Computed values

When CuAl2-type Ta2Ni [I4/mcm] is calculated with DFT-r2SCAN, the magnetization M is 0.00 μ_B/atom. We ran r²SCAN+U on Pd2TiO6 [Pnnm] and found that its magnetization M is 0.00 μ_B/atom.